crystal  system  method  remark  result
hydroxylated m-ZrO2(001) surface with 7.5 nm⁻² of bridging OH  reaction O-AlMeCl* + H2O → O-AlCl(OH)* + CH4 (co-reactant's ligand exchange; following O-H* + AlMe2Cl → O-AlMeCl* + CH4; the grafted Al is bonded to two O and one OH of the surface), cell area 1.07 nm²  r2SCAN+rVV10  -  highest occupied level of the slab (before the step, relative to vacuum) -6.78 eV; lowest unoccupied level of the slab (before the step, relative to vacuum) -3.16 eV; change in the cell's outward dipole (at the transition state, from the surface before the step) 0.20 e Å
non-crystalline Si3N4 with surface concentrations [NH2] = 4.3 nm⁻² and [NH] = 4.3 nm⁻²  etch step (*N)2SiF2 + HF(g) + NH3(g) → (*N)SiF3 + *NH + NH3(g) (HF breaking the Si-N back bond, with NH3 as the proton's relay; once the site has reacted with 1 HF), central Si with r(Si–F) = 1.59, 1.60 Å and r(Si–N) = 1.71, 1.73 Å before reaction, scissile bond 1.71 Å, A_cell = 1.16 nm²  r2SCAN+rVV10  one patch of a glass that a learned potential made; one site of one small amorphous model; the surface is metastable, as it has a lower form  highest occupied level of the slab (before the step, relative to vacuum) -5.00 eV; lowest unoccupied level of the slab (before the step, relative to vacuum) -1.09 eV